First-principles data

Q: What does LDA give for monoclinic CaKO4RbSn (P2/m) (remark: doubtful: it includes the strain energy of another functional's geometry)?
A: The ΔE_mix vs. P2/m K2CaSnO4 and P2/m Rb2CaSnO4 is -13.13 meV per atom.